DFT (PBE) predicts that YAuSn(10-10) [P63mc] (8.2 Å thick) has a WF of 4.48 eV. SCAN gives Ge2SiC3(010) [Cm] (6.4 Å thick) a calculated Eg^dir of 0.731 eV. PBE0@PBE gives a sheet of Sn2S3Se [Pmc21] (1 layer) (remark: doubtful) an EA of 4.62 eV. DFT (PBE) predicts that HfSiC2(11-20) [P3m1] (5.0 Å thick) has a WF of 3.59 eV. DFT (r2SCAN) gives TiGeSi(001) [C2/c] (6.5 Å thick) an electronic DOS in a window of about ±0.2 eV centered on the Fermi energy of 0.892 states/eV per atom. HSEsol gives Mg2Zn3S5(11-20) [R3m] (7.7 Å thick) a calculated Eg^dir of 3.901 eV. DFT-LDA gives TiVO4(100) [Cmmm] (6.4 Å thick) a net spin moment of 0.15 μB/atom. DFT (PBEsol) predicts that the (110) surface of CsLi2Cl3 [Cmcm] (7.3 Å film) has an EA of 1.54 eV.